[ωB97X-D3(BJ)] gaseous IrCl3(OH), name: trichloro(hydroxo)iridium: most positive spin population of an individual chlorine atom from Hirshfeld analysis = 0.31, Hirshfeld spin population on the hydroxo ligand = 0.32
[ωB97X-D3(BJ)] gaseous MoCl3(NMe2)⁺, doublet, cation of: trichloro(dimethylamido)molybdenum: most positive spin population of an individual chlorine atom from Hirshfeld analysis = 0.09, Hirshfeld spin population of the NMe2 group = -0.04